DFT (PBEsol) run on Zr7TaSi8 (Cm) finished: density of states within about 0.4 eV of the Fermi level = 0.341 states/eV per atom
DFT (r2SCAN) run on Ti2Sb (Pnma, No. 62) finished: density of states within about 0.4 eV of the Fermi level = 0.866 states/eV per atom